polar Pca2₁ phase of Hf₀.₅Zr₀.₅O₂ with 3.12 cat.% Ca and compensating vacancies on 1.56% of O sites, (001) film at 0% biaxial strain, one quasi-random Zr16Hf15CaO63 cell, single domain, axis 1 the long one and 3 along the polarization as counted from fluorite / r²SCAN (remark: not checked against measurements) / piezoelectric constant e33 -1.21 C/m² / piezoelectric constant e31 -1.54 C/m² / piezoelectric constant e32 -1.59 C/m² / piezoelectric constant e15 -0.25 C/m² / piezoelectric constant e24 0.64 C/m²
gaseous Sn(nBu)Cl2, name: butyldichlorotin / B2GP-PLYP-D3(BJ)//ωB97X-D3(BJ) (remark: not checked against measurements) / vertical ionization energy 8.32 eV / adiabatic ionization energy 7.29 eV / vertical electron affinity 2.36 eV / adiabatic electron affinity 3.10 eV / anion vertical detachment energy 3.47 eV
amorphous InGaZnO₄ with a low mass density of 5.53 g cm⁻³, O atom (neighbours Zn at 1.96 Å (which has 4 O), In at 2.10 Å (4 O), In at 2.28 Å (5 O), In at 2.33 Å (5 O); 2.72 Å from the defect) at an O vacancy (charge +1; the missing O was bonded to 4 In; nearest metals In at 2.2 Å, In at 2.3 Å, In at 2.5 Å, In at 2.5 Å and Ga at 3.5 Å) / r²SCAN (remark: not checked against measurements; a learned potential made the glass; this form is never the stable one in HSE06) / isotropic ¹⁷O hyperfine coupling -57.5 MHz / principal ¹⁷O hyperfine value (smallest in size) -47.9 MHz / principal ¹⁷O hyperfine value (middle in size) -48.2 MHz / principal ¹⁷O hyperfine value (largest in size) -76.3 MHz
one Ir atom on a free-standing octahedral (1T) TiS₂ monolayer missing one S atom from the upper face and a nearest S atom from the lower face, at its deepest site / r2SCAN+rVV10 / distance from the sheet's mid-plane 0.67 Å / Bader charge of Ir -0.43 e / Hirshfeld moment of Ir 0.02 μB / net spin moment 2.99 μB / shortest Ir-S distance 2.27 Å / shortest Ir-Ti distance 2.38 Å
the Σ99 (771)[1-10] symmetric tilt grain boundary in fcc Cu / RPBE (remark: not checked against measurements) / work of separation 2.09 J/m²
*CH₂CHCHCH → *CHCHCHCH + *H over Ru(0001) / harmonic transition-state theory on r2SCAN+rVV10//rev-vdW-DF2 (remark: the same calculation in rev-vdW-DF2 missed its lab check on barriers) / log10 of the forward rate constant in s⁻¹ (200 °C) 11.0 / log10 of the forward rate constant in s⁻¹ (300 °C) 11.2 / log10 of the forward rate constant in s⁻¹ (400 °C) 11.4 / log10 of the backward rate constant in s⁻¹ (300 °C, per site at unit coverages) 5.7
gas-phase reaction SI → S + I / PBE0-D3(BJ) (remark: spin-orbit coupling is treated only roughly) / S-I distance to the leaving ligand in the reactant 2.298 Å / total Wiberg-Mayer bond order to the leaving ligand 1.34 / relaxed force constant of the bond that breaks 263 N/m / Bader charge on the leaving ligand in the reactant 0.20 e / electronic dissociation energy to unrelaxed fragments 247 kJ/mol
BeAu₂ (space group I4/mmm), r2SCAN structure / r2SCAN + spin-orbit coupling / product ρλ of resistivity and mean free path (constant mean free path, along a) 9.02 ×10⁻¹⁶ Ω m² / product ρλ of resistivity and mean free path (constant mean free path, along c) 9.30 ×10⁻¹⁶ Ω m² / product ρλ of resistivity and mean free path (constant mean free path, from the conductivity's mean over directions) 9.11 ×10⁻¹⁶ Ω m²
La on Zr's site in a stack of orthorhombic Hf0.5Zr0.5O2 between W(001) electrodes with 6.0 more O per nm², 2.7 Å from the electrode's outer plane at interface 1, at a site bonded to 7 O, 7.5×10¹³ per cm² / HSE06 (remark: one site in one model) / number of Bader electrons that the electrode gains from the defect -0.62 / Bader charge of the La atom 2.13 e
gaseous YCl3(CO)⁻, doublet, anion of: carbonyltrichloroyttrium / ωB97X-D3(BJ) / zero-point energy 0.250 eV / highest harmonic wavenumber 1946 cm-1
amorphous TiO₂ network, one Ar atom, at one cell's bottleneck, centred 1.16 Å from the nearest atom of the undisturbed glass, closest contact Ar to Ti 2.50 Å / rev-vdW-DF2 on r2SCAN+rVV10 geometries (remark: not checked against measurements; a learned potential made the glass; bonds of the glass change; the gas only turns or shifts at the saddle; the barrier is only a lower bound for its path; a lower path may be missing) / barrier to permeation (highest point of the easiest path through the glass, relative to the free gas) 4.40 eV / barrier to diffusion (highest point of the easiest path through the glass, relative to the lowest site) 3.36 eV
a-In–Ga–Zn–O with cation ratio In:Ga:Zn = 2:3:1, O atom (bonded to 1 In, 2 Ga and 1 Zn; 3.72 Å from the defect) at interstitial H (charge -1; as H on metal; nearest metals Ga at 1.5 Å, Ga at 1.9 Å, Ga at 3.1 Å, Ga at 3.6 Å and In at 3.8 Å) / r²SCAN (remark: such values missed their lab check; a learned potential made the glass; usually not the lowest form at this charge; includes a lasting rearrangement of the glass) / quadrupole coupling C_Q of ¹⁷O 3.35 MHz / field-gradient asymmetry η 0.72
tetragonal (P42/nmc) ZrO2 with Y on 6.25% of the cation sites and compensating vacancies on 1.56% of the O sites, with the dopants filling adjacent cation planes in turn, normal to the polar phase's b axis, stress-free, Zr30Y2O63 cell / PBEsol / mean optical permittivity 5.50
platinum cluster containing 2 atoms, supported on aluminum(111), unreacted with the surface / PBEsol (remark: the same calculation in r2SCAN+rVV10 missed its lab check) / energy of the heaped or upright form less the flat-lying form 3.90 eV
amorphous indium zinc oxide with an atomic In:Zn ratio of 1:1, O atom (bonded to 4 In; 2.98 Å from the defect) at an O vacancy (charge 0; the missing O was bonded to 2 In and 1 Zn; nearest metals In at 1.7 Å, Zn at 1.7 Å, In at 1.8 Å, Zn at 3.4 Å and Zn at 3.5 Å) / r²SCAN (remark: not checked against measurements; a learned potential made the glass; with the core hole its sign may differ) / initial-state O 1s binding-energy shift (relative to its element's mean in the defect-free film) 0.17 eV / initial-state O 1s binding-energy shift (relative to the same atom without the defect) 0.12 eV
gas-phase dissociative electron attachment e⁻ + TeMe(NCO) → Te(NCO) + CH3⁻ / PBE0-D3(BJ)//ωB97X-D3(BJ) (remark: not checked against measurements) / thermochemical threshold energy at 0 K 2.30 eV
α-cristobalite SiO₂(101) with 4.9 single Si-OH groups per nm², etch step (*CH2)2(*O)SiF + HF(g) → (*CH2)(*O)SiF2 + *CH3 (HF breaking the Si-C back bond; CH2 in place of two of the site's O neighbours), 1.63 nm² cell / r2SCAN+rVV10 / Si-F distance at the transition state (a bond that the reaction forms) 1.92 Å / C-H distance at the transition state (a bond that the reaction forms) 1.38 Å / F-H distance at the transition state (a bond that the reaction breaks) 1.15 Å / Si-C distance at the transition state (a bond that the reaction breaks) 2.09 Å / lower bound on the transition state's imaginary frequency 857 cm-1
hydroxylated wz-ZnO(0001) (5.6 μ-OH nm⁻²), surface Zn atom (bonded to 3 O, and to Cl of the adsorbate; 1.3 Å below the adsorbate-free surface's top heavy atom) beside reacted SiMe3Cl (split into C3H9Si (on O) and Cl (on Zn)), coverage 0.92 per nm² / r2SCAN on r2SCAN+rVV10 geometries (remark: the slab has an unscreened polarization field; other products may be lower) / Bader charge of Zn (ground state) 1.25 e / Bader charge of Zn (with the core hole, counting its charge) 1.82 e
a-In–Ga–Zn–O with cation ratio In:Ga:Zn = 2:1:1, In atom (neighbours O at 2.08, 2.12, 2.18, 2.30, 2.31 and 2.36 Å; nearest metal Ga at 3.01 Å; 2.6 Å from the defect) at interstitial H (charge +1; as a hydroxyl; nearest metals In at 2.6 Å, In at 2.8 Å, Ga at 2.8 Å, In at 2.9 Å and Ga at 3.1 Å) / r²SCAN (remark: such values missed their lab check, which had only other elements; a learned potential made the glass) / quadrupole coupling C_Q of ¹¹⁵In 164 MHz / field-gradient asymmetry η 0.40
free-standing (111) slab of cubic (Fm-3m) HfO₂ with 3 cation layers, bare, held to its symmetry / PBEsol on r2SCAN+rVV10 geometries (remark: not checked against measurements; keeps its phase only while its symmetry is held) / surface energy (mean of both faces) 1.05 J/m² / energy relative to the bulk monoclinic (P21/c) phase 683.8 meV per cation / magnitude of the difference between its faces' vacuum levels 0.00 eV
pseudomorphic Ru on Ni(111) / r2SCAN+rVV10 / biaxial misfit strain (positive if stretched) (against its own hcp (0001)) -9.1 %
gaseous MeCp, name: methylcyclopentadienyl radical / B2GP-PLYP-D3(BJ)//ωB97X-D3(BJ) / adiabatic electron affinity 1.65 eV
a-Ta₂O₅ with a surface OH coverage of 4.7 per nm², reaction O-H* + HfI4 → O-HfI3* + HI, 1.27 nm² cell / rev-vdW-DF2//r2SCAN+rVV10 (remark: not checked against measurements; one patch of a glass that a learned potential made; the slab has a lower form) / reaction energy (from the separated reactants to the adsorbed products) -1.97 eV / reaction energy (from the separated reactants to the separated products) -1.46 eV / desorption energy of the gaseous product 0.51 eV
interstitial oxygen in amorphous indium gallium zinc oxide (In:Ga:Zn = 3:2:1), at a site where it rests at charge 0 as a peroxide ion, with O bonded to Zn at 2.10 Å, In at 2.13 Å, In at 2.37 Å, and O bonded to Ga at 2.08 Å, In at 2.27 Å, In at 2.58 Å / DD-PBE0 (remark: a learned potential made the glass; not checked against measurements, and a related check on crystals missed; one site in one model) / transition level below conduction band (0/-2) 1.11 eV / transition level above valence band (0/-2) 1.93 eV
isolated Cu adatom on a pseudomorphic Pd monolayer on Mo(110) / r2SCAN+rVV10 (remark: the added element's arrangement is assumed) / distance to the nearest Pd atom (at its lowest site) 2.46 Å / height above the clean surface's outermost atom (at its lowest site) 1.71 Å / Bader charge (at its lowest site) 0.09 e / magnitude of its Hirshfeld spin moment (at its lowest site) 0.00 μB
a-Al₂O₃ with a surface OH coverage of 7.2 per nm², inhibitor layer of trichloro(propyl)silane (bound by Si(nPr)Cl3 + H* → SiC3H7Cl2* + HCl), 1.11 nm² cell, 0.9 molecules per nm² / r2SCAN+rVV10 (remark: one patch of a glass that a learned potential made; the slab has a lower form) / highest occupied level of the slab (relative to vacuum) -6.82 eV / lowest unoccupied level of the slab (relative to vacuum) -2.24 eV
O vacancy near the interface of the (001) face of monoclinic HfO₂ on amorphous SiO₂, 0.2 Å into the monoclinic HfO2 from interface 1, total charge +2, reaction: H in the O vacancy + H on a nearby anion → the vacancy + H2 / r²SCAN (remark: one path at one site in one model; the bonds that change differ from those named; may include a change elsewhere in the stack; not checked against measurements) / reaction energy (final less initial state) -1.72 eV
+2 charge state of the peroxide created when holes self-trap in amorphous 1:2:1 In-Ga-Zn oxide, on atoms within a few Å of an O site at the top of the valence band, originally bonded to Ga at 1.92 Å, Zn at 1.92 Å, Zn at 1.95 Å, In at 2.41 Å / HSE06 (remark: a learned potential made the glass; not checked against measurements, and a related check on crystals missed; one site in one model) / transition level below conduction band (+2/0) 1.35 eV / transition level above valence band (+2/0) 1.21 eV
the gas-phase silylation WBr5 + SiH4 → W(SiH3)Br4 + HBr / PW6B95-D3(BJ)//ωB97X-D3(BJ) (remark: not checked against measurements; a structure keeps a stray imaginary mode; strong spin-orbit coupling is left out) / activation enthalpy at 298 K (from separated reactants, doublet path) 89.1 kJ/mol
the gas-phase reaction MoOCl4 + Si(OCH3)(OSiH3)3 → MoO(CH3O)Cl3 + SiCl(OSiH3)3, second reactant: a molecular model of a methoxy group; surface modeled: silica / ωB97M-V//ωB97X-D3(BJ) (remark: not checked against measurements) / activation enthalpy at 298 K (from separated reactants, singlet path) 37.4 kJ/mol
V,N-codoped t-HfO₂ (P42/nmc) with 3.12% V on the cation sublattice and 1.56% N on the anion sublattice, stress-free, one quasi-random Hf31VO63N cell / r²SCAN (remark: the same calculation in r2SCAN+rVV10 missed its lab check; the tetragonal cell is distorted, and is tetragonal only on average) / energy relative to the polar Pca21 phase 56.0 meV per formula unit
single gas-phase pair of neutral Cd and Re atoms, lowest electronic state found, spin-unrestricted / scalar-relativistic r2SCAN / expectation value of S² (1.5 Å apart) 3.83 / expectation value of S² (1.6 Å apart) 3.88 / expectation value of S² (1.8 Å apart) 3.85 / expectation value of S² (2 Å apart) 8.83 / expectation value of S² (2.2 Å apart) 8.84 / expectation value of S² (2.4 Å apart) 8.85